DFT results

- HfO2 (space group Pca21), La on Hf's site next to Mg on Hf's site: PBE0 (remark: the host may rearrange around Mg_Hf(+1)) binding energy (positive if they attract) (La_Hf(-1) + Mg_Hf(+1) → La_Hf–Mg_Hf(0)) 1.22 eV